First-principles data

At the r2SCAN on HSE06 geometries level, a complex of an interstitial H atom and In incorporated on the Hf sublattice in baddeleyite-type hafnium oxide (charge +1, spin 1/2, about C1 symmetry, nucleus: O with 3 Hf at 2.17 to 2.27 Å and 1 In at 2.19 Å, 2.61 Å from the atom with the most spin) shows a quadrupole coupling eQVzz/h of ¹⁷O of -1.37 MHz and a net spin on the atom (in its Voronoi cell) of 0.026 electrons.

At the r2SCAN on HSE06 geometries level, a complex of Zn incorporated on the Al sublattice and Ga incorporated on the Al sublattice in alpha-alumina (charge 0, spin 1/2, about C1 symmetry, nucleus: O with 4 Al at 1.87 to 2.01 Å, 2.52 Å from the atom with the most spin) (remark: HSE06, which gave the structure, may spread the hole too far) shows a quadrupole coupling eQVzz/h of ¹⁷O of -1.06 MHz and a net spin on the atom (in its Voronoi cell) of 0.107 electrons.